DFT results

With rev-vdW-DF2//r2SCAN+rVV10, we obtain for the reaction [C2H3O2]* + MoOCl4 → Cl* + [C2H3O2]MoOCl3 at a full inhibitor layer of acetic acid (bound by AcOH + OH* → C2H3O2* + H2O; 3.4 per nm²) on amorphous SiO2 surface with an OH density of 4.1 nm⁻² (1.45 nm² supercell) (remark: not checked against measurements; one patch of a glass that a learned potential made; the slab has a lower form) a ΔE, separated reactants → adsorbed products of -0.21 eV and a reaction energy from the separated reactants to the separated products of 0.13 eV. Calculations on the reaction SiH2(g) + H* → SiH3* (insertion in a surface bond) at a surface Ge atom on H-covered Ge(110) (1.36 nm² cell) with r2SCAN+rVV10 (remark: not checked against measurements; a structure isn't fully relaxed) yield a reaction energy ΔE, separated reactants → product of -3.04 eV. With optB88-vdW//rev-vdW-DF2, we obtain for the reaction RhF6* + Zn* → RhF5* + ZnF* on Rh(111) (remark: this method puts whole depositions too far uphill) a reaction energy with each species adsorbed separately of -1.73 eV. With optB88-vdW//rev-vdW-DF2, we obtain for the reaction Ir(cod)* → Ir* + cod* on Ir(211) (cod: 1,5-cyclooctadiene) (remark: this method puts whole depositions too far uphill) a reaction energy with each species adsorbed separately of 0.15 eV.